formula	system	method	remark	result
16-formula-unit anatase TiO₂ cell containing 1 Al_Ti and 1 F_O	lowest arrangement found, stress-free, space group Pm, the ideal anatase cell's axes a ≤ b, single domain at 0 K and fixed strain	LDA	the same calculation in r2SCAN+rVV10 missed its lab check	effective dielectric constant along the b axis over a ±1 MV/cm field range 46.4; P_ind along b at 1 MV/cm 4.02 μC/cm2; energy storage density at 1 MV/cm along b 2.00 J/cm³
CH₂CH(ads) → CH₂C(ads) + H(ads) on CoAl(110) with mixed Al/Co termination	-	RPBE//rev-vdW-DF2	not checked against measurements	reaction energy for separately adsorbed reactants and products -0.46 eV
NH₃ binding to [Fe(NH₃)₄(H₂O)₂]³⁺ in water (giving [Fe(NH₃)₅(H₂O)]³⁺ + H₂O)	-	ωB97M-V/C-PCM//B3LYP-D4 with no outer waters	the same calculation in ωB97M-V/SMD missed its lab check	log stability constant (log₁₀ K) at 25 °C 3.8
wurtzite GaN alloyed with Sc at 41.7% of the cation sites	(0001) film at -2% biaxial strain, one quasi-random Ga28Sc20N48 cell	GGA-PBEsol	the same calculation in r2SCAN+rVV10 missed its lab check	in-plane optical dielectric constant (perpendicular to c) 6.26; high-frequency dielectric constant parallel to the c axis 6.48
amorphous indium gallium oxide with an atomic In:Ga ratio of 1:1	O atom (neighbours Ga at 1.91 Å (which has 5 O), In at 2.09 Å (4 O), In at 2.13 Å (5 O); 3.06 Å from the defect) at an O vacancy (charge 0; the missing O was bonded to 2 In and 1 Ga; nearest metals In at 1.8 Å, In at 2.3 Å, Ga at 3.0 Å, Ga at 3.1 Å and Ga at 3.3 Å)	r2SCAN with a full core hole	such values missed their lab check; a learned potential made the glass	O K-edge onset energy relative to that of the same atom in the defect-free cell -0.60 eV; O K-edge XAS spectral centroid relative to that of the same atom in the absence of the defect 0.23 eV
amorphous Si₂N₂O surface model with NH₂, OH and NH groups at respective areal densities of 1.7, 3.4 and 3.4 nm⁻²	SiHCl3 adsorbed, 1.18 nm² cell, gas at 10 Pa	transition-state theory on rev-vdW-DF2//r2SCAN+rVV10	not checked against measurements; includes a surface proton's move; one patch of a glass that a learned potential made; the slab has a lower form	log10 of the equilibrium site occupancy (fraction of sites) by the intact molecule at 250 °C, neglecting reactions -10.6
extra Ga atom in porous OSG (SiCOH) with CH3:Si = 2:3	Fermi level at mid-gap	r²SCAN	not checked against measurements; the glass is a bond-switching model	energetically favored charge state 1 e
reaction Rh(EtCp)(cod)* + H* → Rh(cod)* + EtCpH* on Rh(211)	EtCpH: 1-ethylcyclopentadiene, cod: 1,5-cyclooctadiene	harmonic transition-state theory on r2SCAN+rVV10//rev-vdW-DF2	the same calculation in rev-vdW-DF2 missed its lab check on barriers; the barrier may be far too high, as the path may not begin at the reactant's lowest pose; only an estimate, as no saddle converged; the slab's lower magnetic state isn't used	log10 of the site-normalized forward rate constant in s⁻¹ at unit coverages, 200 °C -1.2; log10 of the site-normalized forward rate constant in s⁻¹ at unit coverages, 300 °C 1.6; log10 of the site-normalized forward rate constant in s⁻¹ at unit coverages, 400 °C 3.6; log10 of the reverse rate constant in s⁻¹ at 300 °C, per site at unit coverages -9.4